Zr4Ir7Co (C2/m) by PBEsol => mean distance between the zirconium site and the 16 closest atoms 3.054 angstrom